Calculated properties

HfRhSi (space group P-62m) by PW91 → average DOS within approximately ±0.2 eV of the Fermi level 0.594 states/eV per atom
PdAg₂Cu₃Sn₂ (space group Pm) by LDA → average DOS within approximately ±0.2 eV of the Fermi level 0.304 states/eV per atom